* amorphous InGaZnO_x (In/Ga/Zn molar ratio 1/1/4), Zn atom (bonded to 4 O; 3.76 Å from the defect) at an O vacancy (charge 0; the missing O was bonded to 2 In and 2 Zn; nearest metals In at 1.5 Å, Zn at 1.8 Å, Zn at 2.2 Å, Ga at 3.0 Å and In at 3.1 Å): HSE06 on r2SCAN geometries (remark: such values missed their lab check; a learned potential made the glass) quadrupole coupling C_Q of ⁶⁷Zn 19.8 MHz